First-principles data

Task: estimate the r2SCAN meta-GGA result for CaHgPb (space group P6$_3$/mmc, #194).
Answer: density 8.70 g/cm3

Q: What does r2SCAN meta-GGA give for Sr2CoGa3 (space group P63/mmc)?
A: The density is 5.64 g/cm3.

Task: estimate the r2SCAN meta-GGA result for CaCu$_2$Sb$_2$ (space group P4/nmm, #129).
Answer: density 6.34 g/cm3

Task: estimate the r2SCAN+rVV10 result for ZnPt(NH$_3$)$_4$(C$_2$O$_4$)$_2$·4H$_2$O (space group Immm, #71).
Answer: density 2.53 g/cm3

Task: estimate the r2SCAN meta-GGA result for Zr$_5$MnRu$_4$ (space group P4/mmm, #123).
Answer: density 8.65 g/cm3

Q: What does r2SCAN+rVV10 give for LiTl$_2$U$_2$S$_6$ (space group C2/m, #12)?
A: The density is 6.00 g/cm3.

Q: What does r2SCAN meta-GGA give for HoCuP$_2$ (space group P4/nmm, #129)?
A: The density is 7.28 g/cm3.

Task: estimate the r2SCAN meta-GGA result for Mn2RhGe (space group F-43m) (remark: elastically unstable).
Answer: density 8.48 g/cm3

Task: estimate the r2SCAN meta-GGA result for LaNiGa2Ge (space group Imm2).
Answer: density 7.38 g/cm3

Task: estimate the r2SCAN meta-GGA result for Rh$_2$CoSn (space group I4/mmm, #139).
Answer: density 10.8 g/cm3

Task: estimate the r2SCAN meta-GGA result for La$_3$As$_2$O$_7$Br (space group P4$_2$/mnm, #136).
Answer: density 5.25 g/cm3

Task: estimate the r2SCAN meta-GGA result for Au6GaGe (space group P-1).
Answer: density 15.4 g/cm3